DFT results

Compound & Symmetry & Case & Theory & Remark & Result \\
\hline
ScGa7N8 & Cm & Si on Ga's site, site 4b at 0.25 0.25 0.5 & DD-RSH-CAM & - & transition level ε(+1/0) measured from the VBM 3.74 eV; transition level ε(+1/0) measured down from the CBM 0.03 eV \\
low-temperature Co3Sn2 & - & (100)-oriented surface, Sn-terminated, with Co beneath & r2SCAN meta-GGA & - & work function 4.66 eV \\
Ga2Ge2O7 & P2_1/c & (001)-oriented surface, terminated by half a plane of O, with O beneath & r2SCAN meta-GGA & - & occupied surface-state energy relative to the VBM 0.98 eV; isotropic part of the surface stress tensor (positive for tension) 1.3 N/m \\
monoclinic O3W & P2_1/c & Mo atom occupying a W lattice site, on the 4e position, fractional coordinates 0.47, 0.53, 0.72 & HSE06 hybrid DFT & further charges may be stable & transition level ε(+2/0) measured from the VBM 0.73 eV; transition level ε(+2/0) measured down from the CBM 2.18 eV \\